ZrSc3B2C4 (Amm2) / LDA (remark: doubtful: it includes the strain energy of another functional's geometry) / mixing energy relative to Sc2BC2 and Zr2BC2 in the I4/mmm structure -15.10 meV atom⁻¹